Simulation summary

DFT-r2SCAN gives Tl in Im-3m a Re(ε) at 633 nm of -16 and an ε_2 at 633 nm of 18. r2SCAN shifted to the HSE06 gap gives cubic Rb2ZnSnF6 in Fm-3m a refractive index in the long-wavelength limit of 1.65, an electronic dielectric constant of 2.73, an optical constant n at 589 nm of 1.69, a constringence of 26, a photon energy hν at the 1 per micron onset of direct absorption of 5.11 eV and a theoretical absorption edge offset above E_g of 0.64 eV.